| crystal | symmetry | theory | result |
|---|---|---|---|
| CsCaAsS4 | P21/m, No. 11 | r²SCAN+rVV10 | ΔE_f -1.2 eV per atom |
| La3Y2Ge3 | P63/mcm, No. 193 | r²SCAN | ΔE_f -0.8 eV per atom |
| PdPt2Bi4 | C2/m, No. 12 | r²SCAN+rVV10 | calculated bandgap energy 0.0 eV |
| Ca2Ag5Zn12 | R-3m, No. 166 | r²SCAN | ΔE_f -0.2 eV per atom |
| YScCmSbO7 | Imma, No. 74 | r²SCAN | mean net atomic charge of Y from Bader analysis 2.27 e; mean net atomic charge of Sc from Bader analysis 2.13 e; ⟨q_Bader⟩(Cm) 2.15 e; mean net atomic charge of Sb from Bader analysis 3.08 e; mean net atomic charge of O from Bader analysis -1.38 e |
| SrCaHgAs2 | Cmc21 | r²SCAN+rVV10 | energy above hull (E_hull) 0.0 meV per atom; cohesive energy of the solid 3.29 eV per atom; ρ 6.07 g cm⁻³; DFT+SOC formation energy -1.098 eV per atom |
| PrGdZn2As2O2 | P4mm | r²SCAN | shortest Gd–O bond length 2.28 Å; shortest Pr–O bond length 2.37 Å; shortest Zn–As bond length 2.54 Å |
| AgGaCr2O8 | P-3, No. 147 | r²SCAN | Ag 4d orbital occupancy per atom 9.9; occupied Ag 4d band centre relative to the VBM -0.94 eV; Ga 4s orbital occupancy per atom 0.4; occupied Ga 4s band centre relative to the VBM -7.34 eV; Ga 4p orbital occupancy per atom 0.7; occupied Ga 4p band centre relative to the VBM -5.30 eV |
| YbZr(PO4)2 | C2, No. 5 | r²SCAN | total magnetic moment per atom 0.0 μB/atom |
| Na3AmSb2 | P-3m1 | r²SCAN+rVV10 | bare plasma frequency ω_pl 1.67 eV; square root of the mean-square Fermi velocity 2.49 ×10⁵ m/s; ρ_0λ product 47.6 ×10⁻¹⁶ Ω m²; ħω_p,min 0.64 eV; maximum plasma frequency 2.00 eV; figure of merit ρλ along the optimal transport axis 34.2 ×10⁻¹⁶ Ω m² |
| CuAu4 | I4/mmm, No. 139 | r²SCAN | Cu 3d orbital occupancy per atom 9.8; copper 3d band centre (filled states only, Fermi level at zero) -2.54 eV; Au 5d orbital occupancy per atom 9.8; gold 5d band centre (filled states only, Fermi level at zero) -4.41 eV |
| Sr2Pd6As | C2/m, No. 12 | r²SCAN | electronic DOS at the Fermi energy 0.51 per eV per atom |